rev-vdW-DF2//r²SCAN+rVV10 predicts that MoO2Cl2 adsorbed on a full inhibitor layer of (dimethylamino)trimethylsilane (bound by SiMe3(NMe2) → SiC5H14N* + ½ H2; 1.9 per nm²), less one molecule per cell, on bare cubic TaN(100), distorted (1.54 nm² cell) (remark: not checked against measurements; a better pose may have been missed; its electronic state is in doubt; the ideal slab's distortion is peculiar to this cell) has a molecular adsorption energy (negative if bound) of -4.84 eV. RPBE//r²SCAN+rVV10 gives H2 adsorbed on a full inhibitor layer of butyltrihydroxysilane (bound by Si(nBu)(OH)3 → SiC4H11O3* + ½ H2; 5.1 per nm²) on bare ruthenium(0001) (supercell area of 1.57 nm²) (remark: r2SCAN+rVV10 missed its lab check on layers' densities and losses) a molecular adsorption energy (negative if bound) of 0.36 eV. HSE06-D3(BJ)//r²SCAN+rVV10 gives dicarbonyl(methylcyclopentadienyl)(nitrosyl)molybdenum adsorbed on amorphous MoO3 with 4.1 OH per nm² (a model of molybdenum's native oxide) (1.46 nm² cell) (remark: not checked against measurements; one patch of a glass that a learned potential made) a molecular adsorption energy (negative if bound) of -1.06 eV. rev-vdW-DF2//r²SCAN+rVV10 gives GaCl3 adsorbed on a full inhibitor layer of aniline (bound by aniline + OH* → C6H6N* + H2O; 4.2 per nm²) on amorphous HfO2 with 6.7 OH/nm² (supercell area of 1.19 nm²) (remark: not checked against measurements; one patch of a glass that a learned potential made) a molecular adsorption energy (negative if bound) of -0.96 eV. rev-vdW-DF2//r²SCAN+rVV10 gives diethylzinc adsorbed on a full inhibitor layer of butanethiol (bound by BuSH → C4H9S* + ½ H2; 5.6 per nm²), less one molecule per cell, on clean (100)-oriented TiN surface (supercell area of 1.78 nm²) (remark: not checked against measurements; the reference layer relaxed to a lower form) a molecular adsorption energy (negative if bound) of -0.43 eV. rev-vdW-DF2//r²SCAN+rVV10 gives MoCl5 adsorbed on a full inhibitor layer of (dimethylamino)dimethyl(3,3,3-trifluoropropyl)silane (bound by SiMe2(C2H4CF3)(NMe2) + H* → SiC5H10F3* + C2H7N; 2.1 per nm²), less one molecule per cell, on amorphous SiO2 with 4.1 OH/nm² (supercell area of 1.45 nm²) (remark: not checked against measurements; one patch of a glass that a learned potential made; the slab has a lower form) a molecular adsorption energy (negative if bound) of -0.71 eV. rev-vdW-DF2//r²SCAN+rVV10 gives bis(ethylbenzene)molybdenum adsorbed on a full inhibitor layer of butanethiol (bound by BuSH → C4H9S* + ½ H2; 6.1 per nm²), less one molecule per cell, on bare tungsten(110) (supercell area of 1.48 nm²) (remark: not checked against measurements; a structure isn't fully relaxed; the reference layer relaxed to a lower form) a molecular adsorption energy (negative if bound) of -0.43 eV. ωB97M-V//r²SCAN+rVV10 predicts that bis(acetylacetonato)dioxomolybdenum adsorbed on a full inhibitor layer of bis(dimethylamino)dimethylsilane (bound by SiMe2(NMe2)2 + H* → SiC4H12N* + C2H7N; 1.8 per nm²) on amorphous Al2O3 with 7.2 OH/nm² (supercell area of 1.11 nm²) (remark: not checked against measurements; crowded by its periodic images; one patch of a glass that a learned potential made; the slab has a lower form) has a molecular adsorption energy (negative if bound) of -0.86 eV.